Calculated properties

Task: estimate the HSE06 result for rhombohedral IrPtTe6 (10-10) (R-3, rhombohedral) (film 9.4 angstroms in thickness).
Answer: DOS within ~0.2 eV of EF 0.327 states/eV per atom

Task: estimate the r2SCAN result for rhombohedral Co2AgAl4 (R3m, rhombohedral).
Answer: DOS within ~0.2 eV of EF 0.413 states/eV per atom, spin polarization around the Fermi energy -21.79 % and largest on-site spin moment 1.558 μ_B

Task: estimate the HSE06 result for the (100) surface of Ba2Fe2OSe2F2 (I4/mmm) (6.2 Å film).
Answer: DOS within ~0.2 eV of EF 0.144 states/eV per atom, spin polarization around the Fermi energy -1.62 % and largest on-site spin moment 3.331 μ_B

Task: estimate the HSE12s result for tetragonal ordered Ta0.25Nb0.75Ru (110) (P4/mmm, tetragonal) (film 10.7 angstroms in thickness).
Answer: DOS within ~0.2 eV of EF 0.711 states/eV per atom

Q: What does optB88-vdW give for a thin (100)-oriented layer of BaPd2Sb2 (approx. thickness 7 Å, Cu instead of the outermost Pd) (remark: doubtful)?
A: The DOS within ~0.2 eV of EF is 0.488 states/eV per atom.

Task: estimate the PBEsol result for a (110)-oriented surface of tetragonal ScTe (scandium monotelluride) (P4/nmm, tetragonal) (film 11.3 angstroms in thickness).
Answer: DOS within ~0.2 eV of EF 0.747 states/eV per atom

Q: What does HISS give for rhombohedral Zr2TaMoC4 (11-20) (R3m, rhombohedral) (film 4.8 angstroms in thickness)?
A: The DOS within ~0.2 eV of EF is 0.195 states/eV per atom.

Q: What does r2SCAN give for trigonal RhPd2In6 (0001) (P-3m1, trigonal) (film 10.8 angstroms in thickness) (remark: doubtful)?
A: The DOS within ~0.2 eV of EF is 0.470 states/eV per atom.